DFT results

Q: What does rev-vdW-DF2 give for the reaction SiCl4* → SiCl3* + Cl* on Si-terminated PtSi(011) (axes b < a < c) precovered with 3.8 CH2CHCH2 per nm² (1.58 nm² cell) (remark: the barrier may be too high, as the path starts above the reactants' lowest state; the barrier may be too low, as DFT didn't follow the whole path)?
A: The Si-Cl distance in the transition state (breaking bond) is 2.79 Å, the magnitude of the transition state's imaginary frequency (rigid slab) is 25 cm-1, the net Bader charge on the adsorbate in the transition state is -0.82 e and the zero-point correction to the forward barrier is -0.05 eV.